Simulation summary

Compound & System & Theory & Remark & Result \\
\hline
SiGe cluster model SiH(GeH$_{3}$)(OH)-H undergoing Si-H oxidation by H$_{2}$O$_{2}$ in water & 3 further explicit waters, etchant at 1 mol/L, multistep oxidation & ωB97M-V/SMD//B3LYP-D4 & this method missed its lab check & electronic energy of the reactant complex relative to the isolated reactants -35.4 kJ/mol; ΔE$_{elec}$ of TS1 (Si–O formation, 2 H transfers) vs. separated reactants 23.8 kJ/mol; electronic energy change on forming the intermediate adduct from the isolated reactants 22.0 kJ/mol; SCF energy of TS2 relative to the separated reactants, H-O bond making, Si-H and O-O bond rupture with H transfer 66.5 kJ/mol; electronic energy of the post-reaction complex with respect to the separated reactants -490.2 kJ/mol \\
silicon–oxygen bond rupture by F⁻ in water for the SiF$_{3}$–OSn(OH)$_{3}$ cluster representing tin silicate & 3 further explicit waters, etchant at 1 mol/L, associative path & ωB97M-V/SMD//B3LYP-D4 & this method missed its lab check; includes the metal's uptake of water; the metal may hold too few waters; forms with a further bridge, which can be much lower, were left out & electronic energy of the reactant complex relative to the isolated reactants -126.4 kJ/mol; electronic energy of TS1 (Si–F bond formation) relative to the isolated reactants -127.7 kJ/mol; relative electronic energy of the first intermediate (adduct, separated reactants = 0) -154.9 kJ/mol; electronic energy of the second transition state (2 hydrogen transfers) with respect to the isolated reactants -115.5 kJ/mol; ΔE$_{el}$(separated reactants → adduct IM2) -144.5 kJ/mol; TS3 electronic energy referenced to the free reactants (Si-O bond-forming step) -127.2 kJ/mol \\
aqueous Si–N hydrolysis of the SiF$_{3}$-NHSi(NH$_{2}$)$_{3}$ cluster model of SiN_x with water as the attacking species & 3 further explicit waters, in pure water, associative path & ωB97M-V/SMD//B3LYP-D4 & this method missed its lab check & electronic energy of the reactant complex relative to the isolated reactants -41.0 kJ/mol; relative electronic energy of the first intermediate (adduct, separated reactants = 0) -45.3 kJ/mol; electronic energy of the second transition state (hydrogen transfer) with respect to the isolated reactants -42.3 kJ/mol; ΔE$_{el}$(separated reactants → adduct IM2) -99.6 kJ/mol; E$_{elec}$(TS3, H transfer) − ΣE_elec(isolated reactants) -40.0 kJ/mol; IM3 adduct electronic energy (vs. free reactants) -80.5 kJ/mol \\
the aqueous cleavage of the Si-N bond of SiF3-N(CH3)SiH3 (a cluster model of SiCN) by HF2⁻ & 3 further explicit waters, etchant at 1 mol/L, associative path & ωB97M-V/SMD//B3LYP-D4 & this method missed its lab check & electronic energy of the reactant complex relative to the isolated reactants -28.5 kJ/mol; electronic energy of TS1 (Si–F bond formation) relative to the isolated reactants -29.5 kJ/mol; relative electronic energy of the first intermediate (adduct, separated reactants = 0) -78.5 kJ/mol; electronic energy of the second transition state (hydrogen transfer) with respect to the isolated reactants -62.5 kJ/mol; ΔE$_{el}$(separated reactants → adduct IM2) -92.2 kJ/mol; TS3 electronic energy referenced to the free reactants (Si-O bond-forming step) -88.4 kJ/mol \\
aqueous hydrolysis of the silicon model compound SiH(SiH$_{3}$)$_{2}$-SiH$_{3}$ at the Si-Si bond & 2 further explicit waters, in pure water, direct path with no adduct & ωB97M-V/SMD//B3LYP-D4 & this method missed its lab check & electronic energy of the reactant complex relative to the isolated reactants -19.0 kJ/mol; electronic energy of the transition state relative to the separated reactants (Si-O forms, Si-Si breaks and H transfer) 106.9 kJ/mol; electronic energy of the post-reaction complex with respect to the separated reactants -72.1 kJ/mol \\
the aqueous cleavage of the Ge-Ge bond of GeH(GeH3)(OH)-GeH3 (a cluster model of germanium) by acid hydrolysis with H3O⁺ & 3 further explicit waters, etchant at 1 mol/L, direct path with no adduct & ωB97M-V/SMD//B3LYP-D4 & this method missed its lab check; probably too high, as the hydronium must stay beside the bond & electronic energy of the reactant complex relative to the isolated reactants -49.7 kJ/mol; electronic energy of the transition state relative to the separated reactants (Ge-O forms, Ge-Ge breaks and H transfer) 113.6 kJ/mol; electronic energy of the post-reaction complex with respect to the separated reactants -36.3 kJ/mol \\
wet-chemical Si-H bond oxidation by aqueous PAA (peracetic acid) in a SiH(SiH$_{3}$)(OH)-H cluster representing silicon & 3 further explicit waters, etchant at 1 mol/L, multistep oxidation & ωB97M-V/SMD//B3LYP-D4 & this method missed its lab check & electronic energy of the reactant complex relative to the isolated reactants -36.9 kJ/mol; ΔE$_{elec}$ of TS1 (Si–O formation, 2 H transfers) vs. separated reactants 16.6 kJ/mol; relative electronic energy of the first intermediate (adduct, separated reactants = 0) 9.5 kJ/mol; electronic energy of the second transition state (2 hydrogen transfers) with respect to the isolated reactants 17.6 kJ/mol; ΔE$_{el}$(separated reactants → adduct IM2) -24.6 kJ/mol; electronic energy of the third transition state relative to the separated reactants (H-O forms, Si-H breaks, O-O breaks and 3 H transfers) 46.0 kJ/mol \\
Si-O bond hydrolysis of Si(OH)$_{3}$-OH with HF assistance in aqueous medium & 3 further explicit waters, etchant at 1 mol/L, associative path & ωB97M-V/SMD//B3LYP-D4 & this method missed its lab check & electronic energy of the reactant complex relative to the isolated reactants -45.2 kJ/mol; electronic energy of TS1 (Si–O bond formation) relative to the isolated reactants -5.0 kJ/mol; relative electronic energy of the first intermediate (adduct, separated reactants = 0) -9.2 kJ/mol; electronic energy of the second transition state (hydrogen transfer) with respect to the isolated reactants 10.6 kJ/mol; ΔE$_{el}$(separated reactants → adduct IM2) 9.9 kJ/mol; E$_{elec}$(TS3, H transfer) − ΣE_elec(isolated reactants) 9.5 kJ/mol \\